Calculated properties

Within r²SCAN, CaAu2In2 (I4/mmm) is found to have an enthalpy of formation of -0.56 eV/atom. CoPS (P2_1/c, No. 14) was studied in r²SCAN, where its enthalpy of formation equals -0.63 eV/atom. Within GGA-PBEsol, Ru6W2SiGe3 (I4mm, No. 107) is found to have an enthalpy of formation of -0.26 eV/atom. Within DFT-LDA, V2S3 (R-3c, No. 167) (remark: doubtful: it includes the strain energy of another functional's geometry) is found to have an enthalpy of formation of -1.22 eV/atom. CoGe2 (I4/mcm, No. 140) was studied in PET-OMat-S (machine-learned potential), where its enthalpy of formation equals -0.13 eV/atom. Within PET-OMAD-S (machine-learned potential), MoNbTa4 (Amm2, No. 38) is found to have an enthalpy of formation of -0.06 eV/atom. Within DFT-LDA, Tl3AsSeS2 (Cm) (remark: doubtful: it includes the strain energy of another functional's geometry) is found to have an enthalpy of formation of -0.26 eV/atom. Within PET-OMAD-S (machine-learned potential), RuMoGe2 (P2_1, No. 4) is found to have an enthalpy of formation of -0.25 eV/atom.